Relaxed structures from a DFT study of CH3Br adsorbed on Si/Ti-terminated C54-TiSi2(131) (axes a < b < c)

They can include metastable forms and reference structures, such as a clean host or a free molecule. Learned potentials proposed many of the starting structures, and made any amorphous part.

A slab (BrCH3Si48Ti24), relaxed in rev-vdW-DF2 with the first 36 atoms held:
77
Lattice="11.2998 0 0 -0.3276 9.7828 0 0 0 25" pbc="T T F"
Ti 2.534 0.134 6.02
Si -0.004 1.211 6
Si 8.731 2.317 6.04
Ti 6.192 3.394 6.02
Si 3.653 4.472 6
Si 1.088 5.578 6.04
Ti 9.849 6.655 6.02
Si 7.311 7.733 6
Si 4.746 8.839 6.04
Si 6.667 0.95 6.575
Si 4.103 2.057 6.615
Ti 1.564 3.134 6.596
Si 10.325 4.211 6.575
Si 7.76 5.317 6.615
Ti 5.221 6.395 6.596
Si 2.682 7.472 6.575
Si 0.117 8.578 6.615
Ti 8.879 9.656 6.596
Si 4.083 0.167 8.302
Si 1.518 1.274 8.342
Ti 10.279 2.351 8.322
Si 7.74 3.428 8.302
Si 5.175 4.535 8.342
Ti 2.636 5.612 8.322
Si 0.098 6.689 8.302
Si 8.832 7.796 8.342
Ti 6.294 8.873 8.322
Si 8.189 1.013 8.918
Ti 5.651 2.09 8.898
Si 3.112 3.168 8.878
Si 0.547 4.274 8.918
Ti 9.308 5.351 8.898
Si 6.769 6.428 8.878
Si 4.204 7.535 8.918
Ti 1.666 8.612 8.898
Si 10.427 9.69 8.878
Si 0.516 2.392 10.626
Si 4.171 5.652 10.624
Si 7.829 8.913 10.627
Si 5.602 0.258 10.681
Ti 3.048 1.331 10.676
Si 9.262 3.521 10.682
Ti 6.702 4.59 10.684
Si 1.617 6.783 10.684
Ti 10.359 7.852 10.684
Ti 9.729 1.042 11.2
Si 7.231 2.147 11.177
Ti 2.088 4.306 11.215
Si 10.887 5.41 11.182
Ti 5.749 7.56 11.2
Si 3.242 8.671 11.192
Si 0.956 0.003 11.285
Si 4.606 3.264 11.281
Si 8.267 6.522 11.279
Ti 7.131 0.285 12.89
Si 4.685 1.281 12.886
Ti 10.792 3.548 12.893
Si 8.341 4.547 12.91
Ti 3.148 6.8 12.894
Si 0.697 7.811 12.905
Si 1.981 2.463 12.957
Si 5.63 5.733 12.966
Si 9.29 8.994 12.973
Ti 6.213 3.262 13.439
Ti 9.869 6.528 13.443
Ti 2.558 0.006 13.498
Si 11.241 1.055 13.467
Si 8.749 2.11 13.518
Si 3.628 4.308 13.501
Si 1.101 5.375 13.527
Si 7.275 7.574 13.488
Si 4.778 8.615 13.506
Br 2.803 0.165 16.133
H 2.378 2.65 16.199
H 0.832 1.721 16.386
C 1.871 1.826 16.711
H 1.978 1.867 17.798

A slab (BrCH3Si48Ti24), relaxed in rev-vdW-DF2 with the first 36 atoms held:
77
Lattice="11.2998 0 0 -0.3276 9.7828 0 0 0 25" pbc="T T F"
Ti 2.534 0.134 6.02
Si -0.004 1.211 6
Si 8.731 2.317 6.04
Ti 6.192 3.394 6.02
Si 3.653 4.472 6
Si 1.088 5.578 6.04
Ti 9.849 6.655 6.02
Si 7.311 7.733 6
Si 4.746 8.839 6.04
Si 6.667 0.95 6.575
Si 4.103 2.057 6.615
Ti 1.564 3.134 6.596
Si 10.325 4.211 6.575
Si 7.76 5.317 6.615
Ti 5.221 6.395 6.596
Si 2.682 7.472 6.575
Si 0.117 8.578 6.615
Ti 8.879 9.656 6.596
Si 4.083 0.167 8.302
Si 1.518 1.274 8.342
Ti 10.279 2.351 8.322
Si 7.74 3.428 8.302
Si 5.175 4.535 8.342
Ti 2.636 5.612 8.322
Si 0.098 6.689 8.302
Si 8.832 7.796 8.342
Ti 6.294 8.873 8.322
Si 8.189 1.013 8.918
Ti 5.651 2.09 8.898
Si 3.112 3.168 8.878
Si 0.547 4.274 8.918
Ti 9.308 5.351 8.898
Si 6.769 6.428 8.878
Si 4.204 7.535 8.918
Ti 1.666 8.612 8.898
Si 10.427 9.69 8.878
Si 0.514 2.391 10.624
Si 4.172 5.652 10.627
Si 7.83 8.914 10.626
Si 5.605 0.26 10.682
Ti 3.044 1.329 10.684
Si 9.259 3.522 10.684
Ti 6.701 4.591 10.684
Si 1.617 6.779 10.681
Ti 10.363 7.852 10.676
Ti 9.731 1.045 11.215
Si 7.23 2.149 11.182
Ti 2.092 4.299 11.2
Si 10.885 5.41 11.191
Ti 5.744 7.564 11.2
Si 3.246 8.669 11.177
Si 0.948 0.003 11.281
Si 4.609 3.261 11.279
Si 8.271 6.525 11.285
Ti 7.135 0.287 12.893
Si 4.684 1.286 12.909
Ti 10.791 3.54 12.894
Si 8.34 4.55 12.905
Ti 3.146 6.807 12.89
Si 0.7 7.803 12.886
Si 1.973 2.472 12.966
Si 5.632 5.733 12.973
Si 9.296 8.985 12.957
Ti 2.557 0.002 13.439
Ti 6.212 3.267 13.443
Si -0.03 1.048 13.501
Si 8.743 2.114 13.527
Si 3.618 4.313 13.488
Si 1.121 5.354 13.506
Ti 9.873 6.528 13.498
Si 7.256 7.577 13.468
Si 4.764 8.631 13.519
Br 10.123 6.687 16.133
H 9.712 9.174 16.202
H 8.16 8.254 16.386
C 9.199 8.352 16.712
H 9.306 8.391 17.799

A slab (BrCH3Si48Ti24), relaxed in rev-vdW-DF2 with the first 36 atoms held:
77
Lattice="11.2998 0 0 -0.3276 9.7828 0 0 0 25" pbc="T T F"
Ti 2.534 0.134 6.02
Si -0.004 1.211 6
Si 8.731 2.317 6.04
Ti 6.192 3.394 6.02
Si 3.653 4.472 6
Si 1.088 5.578 6.04
Ti 9.849 6.655 6.02
Si 7.311 7.733 6
Si 4.746 8.839 6.04
Si 6.667 0.95 6.575
Si 4.103 2.057 6.615
Ti 1.564 3.134 6.596
Si 10.325 4.211 6.575
Si 7.76 5.317 6.615
Ti 5.221 6.395 6.596
Si 2.682 7.472 6.575
Si 0.117 8.578 6.615
Ti 8.879 9.656 6.596
Si 4.083 0.167 8.302
Si 1.518 1.274 8.342
Ti 10.279 2.351 8.322
Si 7.74 3.428 8.302
Si 5.175 4.535 8.342
Ti 2.636 5.612 8.322
Si 0.098 6.689 8.302
Si 8.832 7.796 8.342
Ti 6.294 8.873 8.322
Si 8.189 1.013 8.918
Ti 5.651 2.09 8.898
Si 3.112 3.168 8.878
Si 0.547 4.274 8.918
Ti 9.308 5.351 8.898
Si 6.769 6.428 8.878
Si 4.204 7.535 8.918
Ti 1.666 8.612 8.898
Si 10.427 9.69 8.878
Si 0.515 2.392 10.625
Si 4.173 5.651 10.623
Si 7.831 8.914 10.627
Si 5.602 0.259 10.684
Ti 3.047 1.331 10.677
Si 9.26 3.521 10.681
Ti 6.701 4.591 10.685
Si 1.615 6.781 10.679
Ti 10.36 7.851 10.681
Ti 9.73 1.043 11.21
Si 7.23 2.146 11.179
Ti 2.089 4.306 11.206
Si 10.887 5.408 11.182
Ti 5.749 7.56 11.197
Si 3.243 8.671 11.186
Si 0.953 0.004 11.301
Si 4.607 3.261 11.28
Si 8.268 6.524 11.281
Ti 7.131 0.285 12.892
Si 4.679 1.284 12.912
Ti 10.789 3.545 12.892
Si 8.341 4.549 12.912
Ti 3.146 6.797 12.885
Si 0.697 7.803 12.889
Si 1.964 2.471 12.955
Si 5.628 5.735 12.968
Si 9.296 8.993 12.979
Ti 6.212 3.263 13.437
Ti 9.872 6.527 13.446
Ti 2.552 0 13.501
Si 11.255 1.061 13.502
Si 8.742 2.114 13.518
Si 3.621 4.303 13.495
Si 1.106 5.365 13.527
Si 7.276 7.576 13.489
Si 4.773 8.614 13.49
Br 2.235 0.242 16.109
H 4.716 0.321 16.595
H 3.77 8.404 16.655
C 3.608 9.437 16.972
H 3.45 9.537 18.049

A slab (BrCH3Si48Ti24), relaxed in rev-vdW-DF2 with the first 36 atoms held:
77
Lattice="11.2998 0 0 -0.3276 9.7828 0 0 0 25" pbc="T T F"
Ti 2.534 0.134 6.02
Si -0.004 1.211 6
Si 8.731 2.317 6.04
Ti 6.192 3.394 6.02
Si 3.653 4.472 6
Si 1.088 5.578 6.04
Ti 9.849 6.655 6.02
Si 7.311 7.733 6
Si 4.746 8.839 6.04
Si 6.667 0.95 6.575
Si 4.103 2.057 6.615
Ti 1.564 3.134 6.596
Si 10.325 4.211 6.575
Si 7.76 5.317 6.615
Ti 5.221 6.395 6.596
Si 2.682 7.472 6.575
Si 0.117 8.578 6.615
Ti 8.879 9.656 6.596
Si 4.083 0.167 8.302
Si 1.518 1.274 8.342
Ti 10.279 2.351 8.322
Si 7.74 3.428 8.302
Si 5.175 4.535 8.342
Ti 2.636 5.612 8.322
Si 0.098 6.689 8.302
Si 8.832 7.796 8.342
Ti 6.294 8.873 8.322
Si 8.189 1.013 8.918
Ti 5.651 2.09 8.898
Si 3.112 3.168 8.878
Si 0.547 4.274 8.918
Ti 9.308 5.351 8.898
Si 6.769 6.428 8.878
Si 4.204 7.535 8.918
Ti 1.666 8.612 8.898
Si 10.427 9.69 8.878
Si 0.514 2.391 10.627
Si 4.173 5.653 10.626
Si 7.829 8.913 10.624
Si 5.602 0.261 10.684
Ti 3.044 1.33 10.684
Si 9.26 3.518 10.682
Ti 6.706 4.591 10.676
Si 1.62 6.782 10.682
Ti 10.359 7.851 10.684
Ti 9.734 1.038 11.2
Si 7.227 2.15 11.191
Ti 2.087 4.303 11.2
Si 10.888 5.408 11.177
Ti 5.746 7.566 11.215
Si 3.245 8.67 11.182
Si 0.952 0 11.279
Si 4.613 3.264 11.285
Si 8.263 6.525 11.281
Ti 7.133 0.278 12.894
Si 4.682 1.288 12.904
Ti 10.789 3.546 12.89
Si 8.343 4.542 12.887
Ti 3.149 6.808 12.893
Si 0.699 7.807 12.909
Si 1.975 2.472 12.973
Si 5.639 5.724 12.959
Si 9.288 8.993 12.966
Ti 2.555 0.005 13.443
Ti 9.871 6.523 13.439
Si 11.26 1.052 13.488
Si 8.763 2.094 13.506
Ti 6.215 3.266 13.497
Si 3.599 4.316 13.467
Si 1.106 5.37 13.519
Si 7.285 7.569 13.501
Si 4.758 8.635 13.527
Br 6.459 3.409 16.133
H 6.018 5.89 16.217
H 4.478 4.95 16.395
C 5.516 5.06 16.722
H 5.621 5.093 17.809

A slab (BrCH3Si48Ti24), relaxed in rev-vdW-DF2 with the first 36 atoms held:
77
Lattice="11.2998 0 0 -0.3276 9.7828 0 0 0 25" pbc="T T F"
Ti 2.534 0.134 6.02
Si -0.004 1.211 6
Si 8.731 2.317 6.04
Ti 6.192 3.394 6.02
Si 3.653 4.472 6
Si 1.088 5.578 6.04
Ti 9.849 6.655 6.02
Si 7.311 7.733 6
Si 4.746 8.839 6.04
Si 6.667 0.95 6.575
Si 4.103 2.057 6.615
Ti 1.564 3.134 6.596
Si 10.325 4.211 6.575
Si 7.76 5.317 6.615
Ti 5.221 6.395 6.596
Si 2.682 7.472 6.575
Si 0.117 8.578 6.615
Ti 8.879 9.656 6.596
Si 4.083 0.167 8.302
Si 1.518 1.274 8.342
Ti 10.279 2.351 8.322
Si 7.74 3.428 8.302
Si 5.175 4.535 8.342
Ti 2.636 5.612 8.322
Si 0.098 6.689 8.302
Si 8.832 7.796 8.342
Ti 6.294 8.873 8.322
Si 8.189 1.013 8.918
Ti 5.651 2.09 8.898
Si 3.112 3.168 8.878
Si 0.547 4.274 8.918
Ti 9.308 5.351 8.898
Si 6.769 6.428 8.878
Si 4.204 7.535 8.918
Ti 1.666 8.612 8.898
Si 10.427 9.69 8.878
Si 0.515 2.391 10.625
Si 4.172 5.65 10.623
Si 7.831 8.914 10.627
Si 5.602 0.259 10.684
Ti 3.047 1.331 10.677
Si 9.26 3.521 10.681
Ti 6.701 4.591 10.685
Si 1.615 6.781 10.679
Ti 10.36 7.852 10.681
Ti 9.73 1.043 11.209
Si 7.229 2.146 11.179
Ti 2.089 4.306 11.207
Si 10.886 5.408 11.182
Ti 5.749 7.56 11.197
Si 3.243 8.67 11.185
Si 0.953 0.004 11.301
Si 4.607 3.261 11.28
Si 8.268 6.524 11.281
Ti 7.131 0.285 12.892
Si 4.679 1.283 12.91
Ti 10.789 3.545 12.892
Si 8.34 4.549 12.912
Ti 3.147 6.797 12.886
Si 0.697 7.803 12.889
Si 1.965 2.47 12.958
Si 5.628 5.735 12.968
Si 9.298 8.994 12.98
Ti 6.211 3.263 13.438
Ti 9.872 6.527 13.446
Si 11.255 1.062 13.502
Si 8.742 2.114 13.517
Si 3.622 4.303 13.495
Si 1.105 5.366 13.527
Si 7.276 7.576 13.488
Si 4.773 8.614 13.489
Ti 2.225 9.781 13.502
Br 2.217 0.209 16.107
H 4.692 0.119 16.63
H 3.636 8.245 16.644
C 3.537 9.279 16.981
H 3.369 9.367 18.057
